{"formula": "reaction tmm* → CH2C(CH)CH2* + H* on Ru(0001)", "case": "tmm: trimethylenemethane", "xc": "harmonic transition-state theory on optB88-vdW//rev-vdW-DF2", "remark": "the same calculation in rev-vdW-DF2 missed its lab check on barriers", "lg(k_fwd/s⁻¹) at 200 °C": 5.0, "lg(k_fwd/s⁻¹) at 300 °C": 6.4, "lg(k_fwd/s⁻¹) at 400 °C": 7.4, "log10 of the reverse rate coefficient in s⁻¹ per surface site at 300 °C, for unit coverages of the reacting species": 8.0}
{"formula": "CCHCHCCHC* dissociation into CCHCHC* and CHC* on O-precovered Rh(111) (6.0 O/nm²)", "case": "1.01 nm² of surface per periodic cell", "xc": "harmonic transition-state theory on RPBE//rev-vdW-DF2", "lg(k_fwd/s⁻¹) at 200 °C": -7.1, "lg(k_fwd/s⁻¹) at 300 °C": -3.5, "lg(k_fwd/s⁻¹) at 400 °C": -1.0, "log10 of the reverse rate coefficient in s⁻¹ per surface site at 300 °C, for unit coverages of the reacting species": 5.7}
{"formula": "the reaction Mo(PhEt)* + O* → Mo(cyclo[C(CHCH3)CHCHCHCHCH])* + OH* on Mo(110)", "case": "PhEt: ethylbenzene", "xc": "harmonic transition-state theory on optB88-vdW//rev-vdW-DF2", "remark": "the same calculation in rev-vdW-DF2 missed its lab check on barriers", "common logarithm of the rate constant of the forward reaction in s⁻¹ per site, at 200 °C and unit coverages": 0.2, "common logarithm of the rate constant of the forward reaction in s⁻¹ per site, at 300 °C and unit coverages": 2.4, "common logarithm of the rate constant of the forward reaction in s⁻¹ per site, at 400 °C and unit coverages": 3.9, "log10 of the reverse rate coefficient in s⁻¹ per surface site at 300 °C, for unit coverages of the reacting species": 8.8}
{"formula": "surface reaction CH2NH2_ads → CH2NH_ads + H_ads on IrAl(110), Al/Ir termination", "xc": "harmonic transition-state theory on r²SCAN+rVV10//rev-vdW-DF2", "remark": "the same calculation in rev-vdW-DF2 missed its lab check on barriers", "lg(k_fwd/s⁻¹) at 200 °C": 4.2, "lg(k_fwd/s⁻¹) at 300 °C": 5.7, "lg(k_fwd/s⁻¹) at 400 °C": 6.8, "log10 of the reverse rate coefficient in s⁻¹ per surface site at 300 °C, for unit coverages of the reacting species": 1.9}
{"formula": "reaction Al(N(CH3)2)3* + ScCp2Cl* → Al(N(CH3)2)3Cl* + ScCp2* on Al/Sc-terminated Al3Sc(111)", "xc": "harmonic transition-state theory on optB88-vdW//rev-vdW-DF2", "remark": "the same calculation in rev-vdW-DF2 missed its lab check on barriers", "common logarithm of the rate constant of the forward reaction in s⁻¹ per site, at 200 °C and unit coverages": -2.7, "common logarithm of the rate constant of the forward reaction in s⁻¹ per site, at 300 °C and unit coverages": -0.3, "common logarithm of the rate constant of the forward reaction in s⁻¹ per site, at 400 °C and unit coverages": 1.4, "log10 of the reverse rate coefficient in s⁻¹ per surface site at 300 °C, for unit coverages of the reacting species": 3.1}
{"formula": "surface reaction CH2CHCH_ads → CH2CHC_ads + H_ads on CoSi(100), Co/Si termination", "xc": "harmonic transition-state theory on optB88-vdW//rev-vdW-DF2", "remark": "the same calculation in rev-vdW-DF2 missed its lab check on barriers", "lg(k_fwd/s⁻¹) at 200 °C": 4.4, "lg(k_fwd/s⁻¹) at 300 °C": 5.9, "lg(k_fwd/s⁻¹) at 400 °C": 7.0, "log10 of the reverse rate coefficient in s⁻¹ per surface site at 300 °C, for unit coverages of the reacting species": 8.9}
{"formula": "SiBrI2* → SiBrI* + I* on the Si-terminated C54-TiSi2(111) surface", "xc": "harmonic transition-state theory on optB88-vdW//rev-vdW-DF2", "remark": "the same calculation in rev-vdW-DF2 missed its lab check on barriers", "lg(k_fwd/s⁻¹) at 200 °C": 11.6, "lg(k_fwd/s⁻¹) at 300 °C": 11.7, "lg(k_fwd/s⁻¹) at 400 °C": 11.8, "log10 of the reverse rate coefficient in s⁻¹ per surface site at 300 °C, for unit coverages of the reacting species": 10.2}
{"formula": "dissociation of adsorbed cyclo[CH(CH3)CH2CH2CH2CH2] into cyclo[C(CH3)CH2CH2CH2CH2]* and H* on Ir(211)", "xc": "harmonic transition-state theory on r²SCAN+rVV10//rev-vdW-DF2", "remark": "the same calculation in rev-vdW-DF2 missed its lab check on barriers", "lg(k_fwd/s⁻¹) at 200 °C": 11.2, "lg(k_fwd/s⁻¹) at 300 °C": 11.3, "lg(k_fwd/s⁻¹) at 400 °C": 11.4, "log10 of the reverse rate coefficient in s⁻¹ per surface site at 300 °C, for unit coverages of the reacting species": 3.5, "log10 of the reaction probability per incident gas molecule at 300 °C": 0.0}